r²SCAN gives MgThN2 [P3m1] a ΔHf of -1.36 eV/atom.
r²SCAN gives Tm2NiAs2 [P63/mmc] a ΔHf of -1.40 eV/atom.
r²SCAN gives iridium monoboride (IrB) [Cmcm] a ΔHf of -0.26 eV/atom.
PBE predicts that InTh2N2 [I4/mmm] has a ΔHf of -1.26 eV/atom.
r²SCAN gives HfVGe [I4/mmm] a ΔHf of -0.69 eV/atom.
r²SCAN+rVV10 predicts that HfSeIBr [Pnma] has a ΔHf of -1.35 eV/atom.
r²SCAN gives tin ditelluride (SnTe2) [P-3m1] a ΔHf of -0.13 eV/atom.
r²SCAN gives Ac4Ir3 [I-43d] a ΔHf of -0.67 eV/atom.
r²SCAN gives LuInGa2O6 [P-1] a ΔHf of -2.46 eV/atom.
r²SCAN predicts that Li2Tl2SiO4 [C2] has a ΔHf of -1.95 eV/atom.
PBE0 predicts that LaBiMn2O6 [R3] has a ΔHf of -2.13 eV/atom.
r²SCAN gives CsNaRhH5 [Pmm2] a ΔHf of -0.30 eV/atom.
r²SCAN+rVV10 predicts that CaSiH [P-3m1] has a ΔHf of -0.42 eV/atom.
PBEsol gives tetragonal molybdenum digermanide a ΔHf of -0.24 eV/atom.
r²SCAN gives NaTaMoO6 [R3] a ΔHf of -2.50 eV/atom.
PBE predicts that LaIrB [P21/c] has a ΔHf of -0.68 eV/atom.
r²SCAN+rVV10 predicts that NaCa2As3 [Cmcm] has a ΔHf of -0.91 eV/atom.
r²SCAN gives LiSrNi4P4 [P4/mmm] a ΔHf of -0.75 eV/atom.
HSE06 gives ScAlCO [R-3m] a ΔHf of -1.84 eV/atom.
r²SCAN+rVV10 gives CsRbBr5Cl [Pmc21] (spin-paired calculation) a ΔHf of -1.15 eV/atom.
r²SCAN predicts that LiBa2NiN2 [Pmmm] has a ΔHf of -0.52 eV/atom.
As measured, IrO2 (P42/mnm) has a formation enthalpy of -240.16 kJ/mol, or -0.8297 eV/atom (298 K). r²SCAN predicts that hollandite iridium dioxide has a ΔHf of -0.80 eV/atom.
r²SCAN gives LiSrH2F [P4mm] a ΔHf of -1.65 eV/atom.
r²SCAN gives PtAu4 [I4/m] a ΔHf of 0.03 eV/atom.
PBEsol predicts that BaBi2Sb [P4/mmm] has a ΔHf of -0.53 eV/atom.
PBEsol gives MgIrPtAl [F-43m] a ΔHf of -0.78 eV/atom.
r²SCAN gives TiNbO2 [R-3m] a ΔHf of -2.48 eV/atom.
r²SCAN gives YScAl2 [Fm-3m] a ΔHf of -0.43 eV/atom.
r²SCAN+rVV10 gives Cs2AsCl5 [I4mm] a ΔHf of -1.66 eV/atom.
r²SCAN+D4 gives WMoS4 [Pmm2] a ΔHf of -0.94 eV/atom.
r²SCAN predicts that Ag2GeWO6 [R-3] has a ΔHf of -1.42 eV/atom.
r²SCAN gives RbScSi [P4/nmm] a ΔHf of -0.34 eV/atom.